Computed values

1. Langmuir–Hinshelwood step cyclo[C(C(C)(CH2))CCHC(CH3)(O)CHCH](a) + O(a) → cyclo[C(C(C)(CH2))CCC(CH3)(O)CHCH](a) + OH(a) over Ru(10-11): rev-vdW-DF2 (remark: the barrier may be too low, as DFT didn't follow the whole path) transition-state C–H bond length for the bond being broken 1.53 Å, d(H–O) at the transition state for the incipient bond 1.09 Å, absolute value of the transition-state imaginary frequency, frozen slab 579 cm^-1, q_ads(TS), net Bader charge -2.21 e, E_ZPE(TS) − E_ZPE(IS) -0.08 eV
2. CO2* dissociation to CO* + O* on Si-terminated PtSi(011) (cell axes ordered b < a < c): harmonic transition-state theory on optB88-vdW//rev-vdW-DF2 (remark: the same calculation in rev-vdW-DF2 missed its lab check on barriers) log10 of the rate constant of the forward reaction in s⁻¹ at 200 °C 10.8, log10 of the rate constant of the forward reaction in s⁻¹ at 300 °C 11.3, log10 of the rate constant of the forward reaction in s⁻¹ at 400 °C 11.7, log10 of the reactive sticking probability at 300 °C -0.4
3. β-SiC, Mo interstitial: r2SCAN (remark: this charge state isn't settled) molybdenum Bader net charge at a total defect charge of +2 0.26 e
4. non-polar orthorhombic (Pbcn) HfO2 with Ce on 12.5% of the cation sites, with the dopants clustered on neighbouring sites, stress-free, Hf28Ce4O64 cell: PBEsol (remark: not checked against measurements) ΔE vs. Pca2_1 61.0 meV per formula unit
5. bare Rh(111), surface Rh atom (bonded to 9 Rh, and to Al of the adsorbate; level with the adsorbate-free surface's top heavy atom) beside intact adsorbed AlMe2(OiPr), coverage 1.01 per nm²: r²SCAN on r²SCAN+rVV10 geometries (remark: partly dissociated, with a bond stretched by over 18%; at best metastable, as a reacted form is lower) net Bader charge of the rhodium atom in the ground state -0.44 e, Bader atomic charge q(Rh) in the core-hole final state, hole charge counted -0.48 e
6. reaction Ti(CH3CH(CH2)CH3)I3* + H* → TiI3* + CH3CH(CH3)CH3* on Al-terminated γ-TiAl(110): optB88-vdW//rev-vdW-DF2 (remark: this method puts whole depositions too far uphill) reaction energy for separately adsorbed reactants and products -0.20 eV
7. clean (110) surface of molybdenum, Mo(CO)6 adsorbed on a full inhibitor layer of hexanethiol (bound by HexSH → C6H13* + S* + ½ H2; 2.6 per nm²), 1.54 nm² supercell: transition-state theory on optB88-vdW//r²SCAN+rVV10 (remark: not checked against measurements; with estimated vibrations) Arrhenius activation energy for molecular desorption (250 °C) 0.71 eV, log10[k_des,mol (s⁻¹)] at 150 °C 7.9, log10[k_des,mol (s⁻¹)] at 250 °C 9.5, log10[k_des,mol (s⁻¹)] at 350 °C 10.6
8. aqueous cleavage of the Si-N bond of Si(NH2)3-NHSiH3 (a cluster model of silicon nitride) by water (helped by acetic acid), plus 3 explicit H2O, etchant conc. 1 M, proceeding associatively: ωB97M-V/SMD//B3LYP-D4 (remark: this method missed its lab check; in ωB97M-V/SMD it lies below a neighboring minimum, so is no barrier from that side) ΔG of TS2 vs. separated reactants (H transfer, 25 °C) -6.5 kJ mol⁻¹
9. gas-phase protolysis Ir(acac)(cod) + HCl → Ir(cod)Cl + Hacac, Hacac: acetylacetone (enol), acac: acetylacetonate, cod: 1,5-cyclooctadiene: r²SCAN-D4//ωB97X-D3(BJ) (remark: the same calculation in ωB97M-V missed its lab check on activation energies; the saddle lies below the separated products) enthalpic barrier at 298 K from infinitely separated reactants along the singlet reaction path 24.2 kJ mol⁻¹
10. a free-standing (100) film of 6 cation layers cut from β (C2/m) Ga2O3, indexed on a 12.2 × 3.0 × 5.8 Å cell, 2×1 cell, with 2 × (O replaced by 2 F) on each face per 35 Å² cell: one-shot HSE06 on r²SCAN+rVV10 orbitals and geometries (remark: not checked against measurements; the k-mesh can miss a band edge) average ionization potential of the two surfaces 10.26 eV, E_vac − E_CBM averaged over both faces 5.96 eV, calculated electronic band gap (counting any surface states) 4.30 eV
11. Ni3Sn-type MoRh3: PBEsol length of lattice vector a 5.4317 Å, lattice parameter c 4.3189 Å [experimental value: a = 5.456, c = 4.35 Å (ε, MgCd3 type)]
12. H diffusion along the coincidence interface of Rh(111) with Al-terminated α-Al2O3(0001), periodic interface cell with 3:1 surface cells, 30° between the lattices, Al2O3 strain -2.2% × -2.2%: PBEsol (remark: the same calculation in r2SCAN missed its lab check; an idealized interface; the cell's two interfaces act on each other across the thin layer) excess energy of H on a substitutional site over the most favorable H configuration there 0.62 eV, relative energy of interstitial H, referenced to the most stable H state there 0.00 eV